DFT results

CrTiN₂ [R-3m] / r2SCAN / mean Bader charge (Cr) 1.55 e / mean Bader charge (Ti) 1.87 e / mean Bader charge (N) -1.71 e
CaIrAl₂ [Pnma] / r2SCAN / bulk modulus 104 GPa
Zr₂BiSb [P6₃/mmc] / r²SCAN+rVV10 / electrons per atom (filled shells, Zr 4d) 3.2 / band centre from the Fermi level (filled shells, Zr 4d) -2.45 eV / electrons per atom (filled shells, Bi 6s) 1.6 / band centre from the Fermi level (filled shells, Bi 6s) -11.39 eV / electrons per atom (filled shells, Bi 6p) 3.6 / band centre from the Fermi level (filled shells, Bi 6p) -2.96 eV
HoCd₂ [P6/mmm] / r2SCAN / field gradient Vzz (Cd) 13.4 ×10²¹ V/m² / field gradient's asymmetry (Cd) 0.00
WP₂O₇ [P2₁] / r²SCAN+U / electron density of states mass 7.8 m_e / effective density of conduction states at 300 K 5.4e+20 per cm³ / distance to the next conduction band of its spin 0.00 eV / distance to the conduction bottom of the other spin 0.99 eV / hole mass 11 m_e / hole density of states mass 7.2 m_e
Ba2RhPdBi4 [Amm2] / r²SCAN+rVV10 / width of hyperbolic range 0.00 eV / mean interband ε2 from 800 to 2500 nm 31
NiAu5In4 [C2/m] / r2SCAN / colour CIELAB (L*) 84 / colour CIELAB (a*) 4 / colour CIELAB (b*) 0.00 / colour CIELAB (C*) 4
Co₂Mn₃O₈ [Pmn2₁] / HSE06 / sizes of the largest moments within atomic spheres (Mn) 2.60 μB / sizes of the largest moments within atomic spheres (Co) 2.59 μB
Bi5Sb2O12 [C2/m] / r2SCAN / field gradient Vzz (Sb) 9.86 ×10²¹ V/m² / field gradient's asymmetry (Sb) 0.77 / quadrupole coupling size (Sb) 129 MHz / highest NQR line (Sb) 35.6 MHz
Ca₃Th₂PuAs₆ [C2/m] / r²SCAN+rVV10 / volume 26.8 Å³/atom
HfNbAg [P4/nmm] / r2SCAN / interband ε2 (0.5 eV) 34 / interband ε2 (0.75 eV) 30 / interband ε2 (1 eV) 26 / interband ε2 (1.25 eV) 21 / interband ε2 (1.5 eV) 20 / interband ε2 (2 eV) 23
PdAu₆Sn [Amm2] / r2SCAN / unscreened plasma energy of free electrons 5.82 eV / least unscreened plasma energy over polarisations 5.22 eV / plasmonic quality −ε1/ε2 at 633 nm 0.78 / sunlight absorbed by an opaque piece 30 % / daylight through a 10 nm film 29 % / width of hyperbolic range 0.00 eV